Simulation summary

TM predicts that a Hg atom occupying an Au lattice site (Hg_Au) in ZnAu4PdMg2 in P4/mmm (1/16 substitution) (remark: doubtful: it includes the strain energy of another functional's geometry) has a substitutional energy of 0.39 eV. TASK gives an atomically thin sheet of TlMoOI4 in C2 (N = 2 layers) (remark: not the ground state) an electron affinity of 5.09 eV. r2SCAN+D3(BJ) gives AlZn4Ti5 in P4/mmm a theoretical VBM–CBM gap of 0.00 eV. PET-OMAD-S (machine-learned potential) gives Ga2Ru3V3 in R3m an average volume per atom of 13.2 Å³/atom.